Simulation summary

| Formula | System | Functional | Remark | Work function [eV] |
|---|---|---|---|---|
| SSnTe | 2D form, on the lattice of MoSTe | DFT-PBEsol | doubtful | 5.46 |
| S₆SnTaV | 2D form | DFT-PBEsol | - | 5.54 |
| AgGaSSe | 2D form | PBE+SOC | doubtful | 5.58 |
| TaSSe | sheet, +4% biaxial strain in its plane | DFT-PBEsol | doubtful | 5.84 |
| MoSnTe₄ | 2D form | DFT-PBE | - | 4.82 |
| Te₂V | 2D form | DFT-PBEsol | - | 4.59 |
| CrTe2 | sheet, +1% uniaxial strain in its plane, at right angles to a shortest lattice vector | DFT-PBE | - | 5.09 |
| TaNbS4 | sheet | DFT-PBEsol | - | 6.05 |
| Se₄SnZr | 2D form, +1.5% biaxial strain in its plane | DFT-PBE | - | 5.99 |
| FeCoTe2 | sheet, +0.75% biaxial strain in its plane | DFT-r2SCAN | doubtful | 4.08 |
| Se₂W | 2D form, +6% uniaxial strain in its plane, at right angles to a shortest lattice vector | DFT (LDA) | - | 5.10 |
| MoReS₄ | 2D form | DFT-PBE | - | 4.44 |
| NbTe₂ | 2D form, on the lattice of VTe2 | DFT-PBEsol | - | 4.69 |
| TaWSe4 | sheet | DFT (LDA) | - | 5.56 |
| HfPtS2Te2 | sheet, +3% uniaxial strain in its plane, at right angles to a shortest lattice vector, other dimensions held | DFT-PBEsol | doubtful | 4.50 |
| S₄TaW | 2D form, -3% biaxial strain in its plane | DFT (LDA) | - | 6.12 |
| HfNbSSeTe₂ | 2D form | DFT-PBEsol | - | 4.76 |
| ordered FeS₀.₅Se₀.₅ | 2D form, +1.5% uniaxial strain along a shortest lattice vector | DFT-r2SCAN | doubtful: the k-mesh, or the interpolation on it, may be too coarse | 4.65 |
| Se₂V | 2D form | DFT-PBE | - | 5.00 |
| ZrSnSe2Te2 | sheet, -1.5% biaxial strain in its plane | DFT-PBEsol | doubtful | 5.26 |
| S₂Ta | 2D form, -1% biaxial strain in its plane | MS2 | - | 6.03 |
| FeCoO4 | sheet | DFT (LDA) | - | 7.70 |
| HfSTe | 2D form | DFT (LDA) | - | 4.94 |
| CoMoS₂Se₂ | 2D form, -3% uniaxial strain in its plane, at right angles to a shortest lattice vector | DFT-PBE | - | 4.89 |